First-principles data

polar orthorhombic (Pca21) Hf0.5Zr0.5O2 with Al on 12.5% of the cation sites and Nb on 12.5% of the cation sites, stress-free, one quasi-random Hf12Zr12Al4Nb4O64 cell, single domain, axis 1 the long one and 3 along the polarization as counted from fluorite
functional: PBEsol
remark: not checked against measurements
second-order elastic constant C11: 226 GPa
second-order elastic constant C22: 344 GPa
second-order elastic constant C33: 331 GPa
second-order elastic constant C23: 107 GPa
second-order elastic constant C13: 45 GPa
second-order elastic constant C12: 83 GPa

amorphous SiO2 bearing 4.1 silicon-bound CH3 groups per square nanometer, O atom (in C5H8O2; bonded to H and C) of reacted acetylacetone (enol) (turned into C6H11O2 (with CH3 from the slab, on Si)), surface coverage 0.69 nm⁻²
functional: PBEsol ΔSCF on r2SCAN+rVV10 geometries
remark: its lab check passed, but had no case like this; one small patch, and a learned potential made the glass; other products may be lower
O 1s BE (vs. E_vac of the adsorbate-free surface, one-point calibration to experiment): 537.56 eV
ΔE_B(O 1s) relative to the substrate line: 0.25 eV

amorphous phase of In-Ga-Zn-O with 2:1:1 cation stoichiometry, Zn atom (neighbours O at 1.93, 2.00 and 2.02 Å; H at 1.70 Å; nearest metal Zn at 2.72 Å; 1.7 Å from the defect) at an O vacancy holding one H (charge -1; as H on metal; the missing O was bonded to 1 In, 1 Ga and 1 Zn; nearest metals Zn at 1.9 Å, In at 2.2 Å, Ga at 2.4 Å, Ga at 3.0 Å and Ga at 3.4 Å)
functional: LAK ΔSCF on r2SCAN geometries
remark: not checked against measurements; a learned potential made the glass; metals trap two of the electrons, and in HSE06 such forms are almost never as stable as charge +1; includes a lasting rearrangement of the glass; without the cell's charged background, about 0.2 eV higher per unit of positive charge
XPS chemical shift ΔE_b of the Zn 2p level relative to its mean in the defect-free film: 0.20 eV

orthorhombic-phase Hf0.5Zr0.5O2 with TiN(111) top and bottom electrodes and 5.6 O atoms added per nm², Ti atom (bonded to 3 N at 2.08 to 2.23 Å, 1 C at 2.09 Å and 2 O at 2.18 to 2.19 Å; bonded to the added C; in the electrode's outer plane that the polarization points away from) at C on O's site (1.4 Å outside the electrode's outer plane that the polarization points away from) in a stack
functional: r2SCAN ΔSCF
remark: atoms' shifts narrowly missed their lab check; one small model of the interface; the oxide has a head-to-head domain wall
Ti 2p core-level shift (CLS) referenced to the same atom in the defect-free cell: -0.02 eV

bare Pt(111), reaction MoCl5 → MoCl4* + Cl* at a full inhibitor layer of ethanol (bound by EtOH → C2H5O* + ½ H2; 4.2 per nm²), 1.67 nm² cell
functional: rev-vdW-DF2//r2SCAN+rVV10
remark: not checked against measurements; the reference layer relaxed to a lower form
adsorbed-product state energy with respect to the isolated reactants: -0.72 eV

the first transition state in the aqueous cleavage of the Si-O bond of Si(NH2)2(OH)-OSiH3 (a cluster model of silicon oxynitride) by water, 3 further explicit waters, in pure water, associative path; at this point: Si-O forms and 2 H transfers
functional: ωB97M-V/SMD//B3LYP-D4
Wiberg bond index of the Si–O bond to the leaving group: 0.68
charge of the central Si in Knizia's intrinsic atomic orbital scheme: 1.80 e
IAO charge on the leaving O: -1.02 e
WBI of the forming Si–O bond: 0.36

gas-phase silylation SiH2Cl2 + SiH2Cl2 → SiH2ClSiHCl2 + HCl
functional: transition-state theory with Eckart tunneling on r2SCAN-D4//ωB97X-D3(BJ)
remark: not checked against measurements
log10 rate constant (cm3 molecule-1 s-1, 100 °C, high-P limit): -44.9
log10 rate constant (cm3 molecule-1 s-1, 200 °C, high-P limit): -38.4
log10 rate constant (cm3 molecule-1 s-1, 300 °C, high-P limit): -34.2
log10 rate constant (cm3 molecule-1 s-1, 400 °C, high-P limit): -31.1

bare Cu(111), reaction pyridine → C5H4N* + H* (by C-H scission), 0.88 nm² cell, gas at 10 Pa
functional: transition-state theory on rev-vdW-DF2//r2SCAN+rVV10
remark: this method missed its lab check on sticking probabilities; assumes that the H is carried off
log10 of the net rate per site in s⁻¹ at 150 °C, for this reaction in the absence of competing ones: -3.3
log10 of the net rate per site in s⁻¹ at 250 °C, for this reaction in the absence of competing ones: -2.6
log10 of the net rate per site in s⁻¹ at 350 °C, for this reaction in the absence of competing ones: -2.1
log10 of the net rate per site in s⁻¹ at 450 °C, for this reaction in the absence of competing ones: -1.7

hydroxylated monoclinic HfO2(-111), with 2.3 terminal OH and 2.3 bridging OH per nm², O atom (in C8H21HfN2O; bonded to H and Hf, and to Hf of the surface; donating an H bond to O) of the adsorbed product of the step O-Hf(NEt2)3* + H2O → O-Hf(NEt2)2(OH)* + HNEt2 (earlier: Hf(NEt2)4 binds at O-H and loses NEt2 as HNEt2), coverage 0.76 per nm²
functional: PBEsol ΔSCF on r2SCAN+rVV10 geometries
remark: its lab check passed, but had no case like this; the product may have lower forms
O 1s BE (vs. E_vac of the adsorbate-free surface, one-point calibration to experiment): 536.69 eV
ΔE_B(O 1s) relative to the substrate line: 1.34 eV

reactant complex of the gas-phase ligand exchange Pt(acac)2 + Al(CH3)3 → Pt(acac)(CH3) + Al(acac)(CH3)2, singlet; acac: acetylacetonate
functional: PW6B95-D3(BJ)//ωB97X-D3(BJ)
remark: not checked against measurements; a run didn't converge
H(298 K) − ΣH(free reactants, 298 K): -62.6 kJ mol⁻¹

diamond cubic Si in Fd-3m, Ge on Si's site next to interstitial C, charge -1, spin 1/2, about Cs symmetry, nucleus: Si with 1 C at 1.80 Å and 3 Si at 2.32 to 2.44 Å, 2.72 Å from the atom with the most spin
functional: r2SCAN on HSE06 geometries
remark: the isotropic part lacks core polarization
isotropic ²⁹Si hyperfine parameter A_iso: -44.9 MHz
axial component b of the ²⁹Si hyperfine tensor (A∥ = a + 2b): -1.13 MHz

amorphous phase of In-Ga-Zn-O with 5:1:3 cation stoichiometry, In atom (neighbours O at 2.05, 2.06, 2.18, 2.18 and 2.21 Å; nearest metal In at 2.98 Å; 5.21 Å from the defect) at an O vacancy (charge +1; the missing O was bonded to 2 In and 2 Zn; nearest metals Zn at 1.7 Å, In at 2.1 Å, In at 2.2 Å, Zn at 2.9 Å and Zn at 3.4 Å)
functional: LAK on r2SCAN geometries
remark: a learned potential made the glass; the structure isn't a minimum in HSE06; it may ionize in a larger cell; this form is never the stable one in HSE06
local s spin magnetization inside the PAW sphere: 0.004 electrons
p-orbital spin population in the atom's PAW sphere: 0.003 electrons
d-projected spin population within the atomic PAW sphere: 0.001 electrons

RuLaGe3 in I4mm, r2SCAN-relaxed structure
functional: LAK
⟨v_F⟩: 6.10 ×10⁵ m/s

TaN in P-6m2, F at a vacancy trap on the Ta sublattice, F neighboring 2 Ta and 4 N, vacancy creation included, reference states: F2(g) for added F, elemental tantalum for removed Ta
functional: PBEsol on rescaled r2SCAN geometries
remark: not checked against measurements
E_sol (no ZPE): 1.45 eV
impurity solution energy after r2SCAN zero-point correction: 1.51 eV

near-interfacial V_O defect containing 2 added H atoms, a-Al2O3 on a-InGaZnO4, in the amorphous Al2O3, 2.0 Å away from interface 2
functional: HSE06
remark: one site in one model; one charge is only metastable; the passivant doesn't stay bonded at the defect; includes a wider rearrangement of the stack; an unsure charge correction; its depth differs with its charge; this method missed its lab check
ε(+4/+2) − E_VBM, a-InGaZnO4: 2.68 eV

[Ru(CO)]⁺ → [CO]⁺ + Ru (gas phase)
functional: ωB97M-V//ωB97X-D3(BJ)
remark: not checked against measurements; an atom's spin-orbit lowering may be too small
dissociation energy at 0 K: 8.72 eV